First-principles data

When an In atom (bonded to 5 O at 2.10 to 2.19 Å) in low-density amorphous InGaZnO4 (5.24 g/cm³) (defect-free, quenched sample 8) is calculated with HSE06 on r2SCAN geometries (remark: such values missed their lab check, which had only other elements; a learned potential made the glass), the ¹¹⁵In quadrupolar coupling constant C_Q is 355 MHz.
We ran r²SCAN on an In atom (bonded to 5 O; to 6 O without the defect; 3.88 Å from the defect) at interstitial H (charge -1; as H on metal; nearest metals Ga at 1.7 Å, In at 2.0 Å, In at 2.7 Å, Ga at 3.0 Å and In at 3.6 Å) in amorphous indium-gallium oxide (1:1 In:Ga) (remark: such values missed their lab check, which had only other elements; a learned potential made the glass; usually not the lowest form at this charge) and found that its ¹¹⁵In quadrupolar coupling constant C_Q is 140 MHz and its electric-field-gradient (EFG) asymmetry η is 0.61.
We ran LAK on r2SCAN geometries on an In atom (bonded to 5 O at 2.04 to 2.39 Å) in amorphous In-Ga-Zn oxide (In:Ga:Zn = 10:1:1) (defect-free, quenched sample 1) (remark: such values missed their lab check, which had only other elements; a learned potential made the glass; the sign means little, as η is near 1) and found that its ¹¹⁵In quadrupolar coupling constant C_Q is -84 MHz.
We ran LAK on r2SCAN geometries on an In atom (bonded to 6 O at 2.16 to 2.26 Å) in non-crystalline In–Ga–Zn oxide with [In]:[Ga]:[Zn] = 2:1:1 (defect-free, quenched sample 6) (remark: such values missed their lab check, which had only other elements; a learned potential made the glass) and found that its ¹¹⁵In quadrupolar coupling constant C_Q is 137 MHz.
We ran r²SCAN on an In atom (bonded to 6 O; 3.41 Å from the defect) at an O vacancy holding one H (charge -1; as H on metal; the missing O was bonded to 3 In and 1 Zn; nearest metals In at 1.7 Å, Zn at 2.1 Å, In at 2.5 Å, In at 2.6 Å and In at 3.4 Å) in non-crystalline In–Ga–Zn oxide with [In]:[Ga]:[Zn] = 5:1:3 (remark: such values missed their lab check, which had only other elements; a learned potential made the glass; it may ionize in a larger cell; metals trap two of the electrons, and in HSE06 such forms are almost never as stable as charge +1) and found that its ¹¹⁵In quadrupolar coupling constant C_Q is -273 MHz and its electric-field-gradient (EFG) asymmetry η is 0.20.
When an In atom (bonded to 5 O; 3.80 Å from the defect) at an O vacancy (charge 0; the missing O was bonded to 3 In; nearest metals In at 1.5 Å, In at 2.1 Å, In at 2.5 Å, Zn at 2.8 Å and Zn at 3.3 Å) in amorphous In-Ga-Zn oxide (In:Ga:Zn = 4:2:3) is calculated with r²SCAN (remark: such values missed their lab check, which had only other elements; a learned potential made the glass), the ¹¹⁵In quadrupolar coupling constant C_Q is -231 MHz and the electric-field-gradient (EFG) asymmetry η is 0.43.
When an In atom (bonded to 6 O; to 5 O without the defect; 2.71 Å from the defect) at interstitial H (charge +1; as a hydroxyl; nearest metals In at 2.6 Å, In at 2.6 Å, In at 2.7 Å, In at 3.1 Å and In at 3.3 Å) in non-crystalline In–Ga–Zn oxide with [In]:[Ga]:[Zn] = 3:1:2 is calculated with r²SCAN (remark: such values missed their lab check, which had only other elements; a learned potential made the glass), the ¹¹⁵In quadrupolar coupling constant C_Q is 143 MHz and the electric-field-gradient (EFG) asymmetry η is 0.28.
When an In atom (bonded to 5 O; 3.81 Å from the defect) at an O vacancy (charge 0; the missing O was bonded to 2 In and 2 Zn; nearest metals In at 1.8 Å, In at 2.2 Å, Zn at 2.4 Å, Zn at 3.0 Å and Zn at 3.4 Å) in amorphous In-Ga-Zn oxide (In:Ga:Zn = 1:1:4) is calculated with HSE06 on r2SCAN geometries (remark: such values missed their lab check, which had only other elements; a learned potential made the glass; it may ionize in a larger cell), the ¹¹⁵In quadrupolar coupling constant C_Q is -197 MHz.